DFT results

PET-OMat-S (machine-learned potential) gives Au2In2BiSb [P-4m2] a bulk modulus of 61 GPa.